Calculated properties

RbNiO6I [P312], at 4.5 GPa; GGA-PBEsol; mean electron effective mass 2.47 m_e